{"compound": "monoclinic HfO2", "space_group": "No. 14", "system": "pair made of Hf-site Sn and O-site C, charge +1, spin 1/2, on the O site with 3 Hf at a mean 2.08 Å, about C1 symmetry, nucleus: Hf with 6 O at 2.04 to 2.17 Å and 1 C at 2.33 Å, 2.33 Å from the atom with the most spin", "method": "r2SCAN on HSE06 geometries", "remark": "this charge is never the stable one; the isotropic part lacks core polarization", "isotropic component of the ¹⁷⁷Hf hyperfine tensor [MHz]": 5.05, "axial part (A∥ − A_iso)/2 of the ¹⁷⁷Hf hyperfine tensor [MHz]": 9.94}